Computed values

At the HSE06 hybrid DFT level, a beryllium–zinc defect pair (Be(Al)–Zn(Al)) in 2H-aluminum nitride (charge +1, spin 3/2, about Cs symmetry, nucleus: Zn with 4 N at 1.91 to 2.17 Å, part of the defect, 5.13 Å from the atom with the most spin) (remark: a lower, rearranged state exists; a state with opposed spins is lower; the ground state is unsure; the isotropic part lacks core polarization) shows a principal ⁶⁷Zn hyperfine value (smallest in size) of -44.0 MHz, a principal ⁶⁷Zn hyperfine value (middle in size) of -44.9 MHz and a principal ⁶⁷Zn hyperfine value (largest in size) of -49.1 MHz.

According to RPBE//r²SCAN+rVV10, the reaction O-H* + ZnMe2 → O-ZnMe* + CH4 (first ligand exchange) on hydroxylated α-Al2O3(0001), with 15.3 bridging OH per nm² (1.37 nm² cell) (remark: not checked against measurements) has an adsorption energy before reaction (negative if bound) of 0.35 eV, a reaction energy (from the separated reactants to the separated products) of -0.77 eV, a reaction energy (from the separated reactants to the adsorbed products, before desorption) of -0.69 eV and a desorption energy of the gaseous product of -0.08 eV.

According to r2SCAN meta-GGA, an O atom (bonded to 1 In and 2 Ga; 3.89 Å from the defect) at an O vacancy (charge +2; the missing O was bonded to 1 In and 2 Ga; nearest metals Ga at 2.3 Å, Ga at 2.4 Å, In at 2.6 Å, Zn at 2.8 Å and Ga at 3.1 Å) in amorphous phase of In-Ga-Zn-O with 2:3:1 cation stoichiometry (remark: not checked against measurements; a learned potential made the glass; includes a lasting rearrangement of the glass; without the cell's charged background, about 0.2 eV higher per unit of positive charge; with the core hole its sign may differ) has an initial-state O 1s binding-energy shift (relative to its element's mean in the defect-free film) of 0.02 eV and an initial-state O 1s binding-energy shift (relative to the same atom without the defect) of 0.30 eV.

According to LC-ωPBE-D3(BJ)/SMD//B3LYP-D4, the aqueous oxidation of the Si-Si bond of SiH2(OH)-SiH2BH3⁻ (a cluster model of boron-doped silicon) by peracetic acid (+3 explicit H₂O, c(etchant) = 1 mol/L, stepwise oxidation, alternative to the most favorable path found) (remark: this method missed its lab check) has a Gibbs energy barrier at 25 °C (largest rise from the reactants or any minimum reached first) of 111.6 kJ/mol.

At the HSE06 hybrid DFT level, indium substituting for antimony in BiSbTe3 (space group No. 10) (ordered alloy, elemental reference states for all atomic chemical potentials) (remark: an unsure finite-size correction; a lower state may be missing; not checked against measurements) shows a formation energy with Fermi level at valence band top (charge -2) of 0.60 eV.

At the DFT (PBEsol) level, the band of the bend of CH bonded to two C, Ir and Pt (mixed with the bend of CH bonded to two C and Pt; twist of CH2 bonded to C and Ir; the 2nd highest in wavenumber of 5 such; one mode per cell) at the reacting site after the step Pt(MeCp)Me3 → C9H15Pt* + H* (Pt(MeCp)Me3 dissociates at a C-H bond of the ring's methyl) on clean Ir(111) surface (slab model with a cell area of 1.0 nm²) (remark: such values missed their lab check in r2SCAN+rVV10; the product may have lower forms) shows a harmonic wavenumber of 1178 cm-1.

At the r²SCAN+rVV10 level, the etch step *ReCl2 + *Cl → ReCl3(g) (the Re is an adatom, and takes Cl from the terrace) on Re(0001) with 3.8 Cl per nm² on its terrace (1.05 nm² cell) (remark: the saddle covers only part of the step; the saddle may be that of another motion) shows a zero-point correction to the activation barrier of -0.01 eV.

At the ωB97M-V//ωB97X-D3(BJ) level, the gas-phase dissociative ionization e⁻ + Sn(hmds)(OH) → Sn(hmds) + OH⁺ + 2 e⁻ (hmds: bis(trimethylsilyl)amido) (remark: not checked against measurements) shows a thermochemical threshold energy at 0 K of 16.99 eV.

According to harmonic transition-state theory on r²SCAN+rVV10//rev-vdW-DF2, Si2H6(ads) → 2 SiH3(ads) on Mo(321) with 7.2 preadsorbed Cl atoms per nm² (periodic surface cell of 1.11 square nanometres) (remark: the same calculation in rev-vdW-DF2 missed its lab check on clean surfaces' barriers; the layer rearranges into a higher form than its reference, and a lower one may exist; only an estimate, as no saddle converged) has a log10 of the backward rate constant in s⁻¹ (300 °C, per site at unit coverages) of -16.2 and a log10 of the reaction probability per collision from the gas (300 °C, if the layer doesn't block it) of 0.0.

At the HSE06 on r²SCAN geometries level, a Zn atom (bonded to 4 O; 3.56 Å from the defect) at an O vacancy (charge 0; the missing O was bonded to 3 In and 2 Zn; nearest metals Zn at 1.6 Å, In at 1.9 Å, In at 2.4 Å, Zn at 2.4 Å and In at 2.7 Å) in amorphous In-Zn-O with In:Zn = 1:2 (remark: such values missed their lab check; a learned potential made the glass; includes a lasting rearrangement of the glass) shows a quadrupole coupling C_Q of ⁶⁷Zn of -9.3 MHz.

At the r2SCAN meta-GGA level, a magnesium–sodium defect pair (Mg(Si)–Na(i)) in alpha-quartz silica (space group No. 154) (lowest-energy structure taken separately for each charge) (remark: not checked against measurements) shows a lowest principal value of the elastic dipole (positive if it expands the crystal) (charge -1, Fermi level at the valence band top) of 3.4 eV, a middle principal value of the elastic dipole (positive if it expands the crystal) (charge -1, Fermi level at the valence band top) of 5.2 eV and a highest principal value of the elastic dipole (positive if it expands the crystal) (charge -1, Fermi level at the valence band top) of 14.0 eV.

At the harmonic transition-state theory on rev-vdW-DF2 level, the reaction SiClI3* → SiClI2* + I* on Si-terminated HfSi(210) (axes b < c < a) (remark: this method missed its lab check on barriers; it probably has a faster way to split) shows a log10 of the backward rate constant in s⁻¹ (300 °C, per site at unit coverages) of 7.0 and a log10 of the reaction probability per collision from the gas (300 °C) of 0.0.

At the optB88-vdW//rev-vdW-DF2 level, the reaction Zr(CH3O)(MeCp)2(CH3)* + H* → Zr(MeCp)2(CH3)* + CH3OH* on Al-terminated D023-ZrAl3(110) (remark: this method puts whole depositions too far uphill) shows a reaction energy (each species adsorbed separately) of 0.87 eV.

At the r²SCAN+rVV10 level, a monolayer of SnSe2 atop a polar In2Te3 monolayer isostructural with α-In2Se3 (2×2 SnSe2 on the tetrahedral side of a √3×√3 polar layer strained to match, 30° twist, P toward SnSe2) (remark: not checked against measurements; rough, as the gap is nearly or fully closed; a negative gap means that bands overlap) shows a calculated band gap of 0.0 eV.

According to RPBE, diffusion of the pair of substitutional As and a vacancy on Si sites along the (011) twin boundary in MnP-type NiSi (remark: not checked against measurements) has a migration barrier (along [100]) of 1.29 eV, a migration barrier (along [01-1]) of 1.29 eV, a migration barrier in the easiest direction minus the bulk's of -0.09 eV and a migration barrier in the easiest direction minus the bulk's, plus the segregation energy of -0.32 eV.

At the r2SCAN meta-GGA level, an O atom (bonded to 2 Ga and 1 Zn at 1.82 to 2.00 Å) in amorphous phase of In-Ga-Zn-O with 1:4:1 cation stoichiometry (non-defective cell, melt-quench realization 5) (remark: such values missed their lab check; a learned potential made the glass) shows a quadrupole coupling C_Q of ¹⁷O of 5.83 MHz and a field-gradient asymmetry η of 0.52.

According to PBE0-D3(BJ)/SMD//B3LYP-D4, Si–N bond cleavage in Si(NH2)2F-NHSiH3 (a silicon nitride cluster model) by HF2⁻ with NH4⁺ in aqueous solution (3 extra explicit H2O, [preassociated etchant] = 1 M, associative mechanism) (remark: this method missed its lab check) has a Gibbs energy of the fourth transition state relative to the separated reactants (H transfer, 25 °C) of -44.1 kJ/mol, a Gibbs energy of the fourth intermediate relative to the separated reactants (adduct, 25 °C) of -62.6 kJ/mol, a Gibbs energy of the fifth transition state relative to the separated reactants (H transfer, 25 °C) of -28.1 kJ/mol, a Gibbs energy of the fifth intermediate relative to the separated reactants (adduct, 25 °C) of -52.8 kJ/mol and a Gibbs energy of the sixth transition state relative to the separated reactants (Si-N breaks, 25 °C) of -24.1 kJ/mol.

According to PBE0-D3(BJ) on r²SCAN+rVV10 geometries, one Ar atom in amorphous MgSiO3 network (at one cell's bottleneck, in a ring of 2 Mg, 4 Si and 6 O atoms, centred 1.75 Å from the nearest atom of the undisturbed glass, closest contact Ar to O 2.41 Å) (remark: not checked against measurements; a learned potential made the glass) has a barrier to permeation (highest point of the easiest path through the glass, relative to the free gas) of 3.38 eV and a barrier to diffusion (highest point of the easiest path through the glass, relative to the lowest site) of 2.64 eV.

According to HSE06 hybrid DFT, iodine substituting for selenium in GeAsSe (space group No. 52) (atoms exchanged with reservoirs of the pure elements) (remark: not checked against measurements) has a formation energy with Fermi level at valence band top (charge +1) of -0.07 eV.

At the rev-vdW-DF2 level, an ordered monolayer of the carboxylic acid C12H22O2 (R-COOH → RCOO* + ½ H2, R = undec-10-enyl) on clean RuAl(110) surface (grafting density 3.99 molecules/nm², 1 per simulation cell) (remark: this kind of calculation missed its lab check; r2SCAN+rVV10's magnetism here may be an artefact; such changes were mostly too negative) shows a change in work function on coating of -1.16 eV.

At the r²SCAN with half a core hole level, an O atom (neighbours Ga at 1.81 Å (which has 4 O), Ga at 1.90 Å (3 O), Zn at 1.96 Å (4 O); 3.1 Å from the defect) at an O vacancy (charge 0; the missing O was bonded to 3 Ga; nearest metals Ga at 1.5 Å, Ga at 1.5 Å, Ga at 2.4 Å, Ga at 2.9 Å and Ga at 3.3 Å) in amorphous Ga-Zn-O with Ga:Zn = 5:1 (remark: such values missed their lab check; a learned potential made the glass) shows a shift of the onset of the O K-edge absorption (relative to the same atom without the defect) of -0.49 eV and a shift of the centroid of the O K-edge absorption (relative to the same atom without the defect) of -0.01 eV.

At the r2SCAN meta-GGA level, a chlorine–zinc defect pair (Cl(O)–Zn(Ga)) in monoclinic gallium oxide (q = 0, sites: O (3 Ga at 1.84–1.94 Å) and Ga (4 O at 1.84–1.87 Å)) shows a Bader charge of Ga (one atom 4.2 Å from the defect's centre) of 1.89 e.

At the DFT (PBEsol) level, adsorbed atomic Si on the (111) surface of Cu (space group Fm-3m) (unreconstructed, with the B step (close-packed, with a triangular microfacet), on the vicinal (332) surface with terraces 11.7 Å wide, one Si per 7.6 Å of step, with Si at the step, bonded to 1 Cu of the step's foot, 2 Cu of the step's edge and 2 Cu of the terrace) shows a height above the unrelaxed step edge of -0.25 Å, an offset from the unrelaxed step edge towards the lower terrace of 1.97 Å and a shortest Si-Cu distance of 2.33 Å.

At the LDA on PBEsol geometries level, randomly placed Cu atoms on Ru sites in Ru (space group P63/mmc) (3.1 per 100 lattice sites) shows a density of states at the Fermi level of 0.85 states/(eV atom).